Simulation summary

Task: estimate the dielectric-dependent PBE0 result for a film of amorphous Si0.7Y0.3O1.85 on 4H-SiC (remark: a learned potential made the glass).
Answer: computed insulator gap 7.810 eV

Task: estimate the dielectric-dependent PBE0 result for a film of amorphous Si0.7Ta0.3O1.84N0.2 on 4H-SiC (remark: a learned potential made the glass).
Answer: computed insulator gap 6.568 eV

Q: What does dielectric-dependent PBE0 give for amorphous Si0.7Ga0.3O1.85 on SiGe (remark: a learned potential made the glass; this method failed its lab check)?
A: The computed insulator gap is 8.058 eV.

Q: What does dielectric-dependent PBE0 give for a film of amorphous NbO1.52N0.65 on 1L MoTe2 (remark: a learned potential made the glass; this method failed its lab check)?
A: The computed insulator gap is 3.604 eV.

Task: estimate the dielectric-dependent PBE0 result for a film of amorphous Sc0.7Si0.3O1.65 on 4H-SiC (remark: a learned potential made the glass).
Answer: computed insulator gap 6.839 eV

Task: estimate the dielectric-dependent PBE0 result for a film of amorphous Al0.8Nb0.2O1.7 on 4H-SiC (remark: a learned potential made the glass).
Answer: computed insulator gap 6.673 eV

Task: estimate the dielectric-dependent PBE0 result for a film of amorphous Si3N4 on SiGe (remark: a learned potential made the glass; this method failed its lab check).
Answer: computed insulator gap 4.655 eV

Task: estimate the dielectric-dependent PBE0 result for a film of amorphous Nb0.7Mg0.3O2.05 on 4H-SiC (remark: a learned potential made the glass).
Answer: computed insulator gap 5.545 eV

Q: What does dielectric-dependent PBE0 give for a film of amorphous Sc2Ti2O7 on 4H-SiC (remark: a learned potential made the glass)?
A: The computed insulator gap is 5.086 eV.

Task: estimate the dielectric-dependent PBE0 result for a film of amorphous Hf0.6Zn0.4O0.97N0.42 on Si (remark: a learned potential made the glass; this method failed its lab check).
Answer: computed insulator gap 3.861 eV

Q: What does dielectric-dependent PBE0 give for a film of amorphous Mg0.7Hf0.3O0.95N0.24 on Si (remark: a learned potential made the glass; this method failed its lab check)?
A: The computed insulator gap is 4.646 eV.

Q: What does dielectric-dependent PBE0 give for a film of amorphous Ti0.9La0.1O1.95 on GaN (remark: a learned potential made the glass)?
A: The computed insulator gap is 4.751 eV.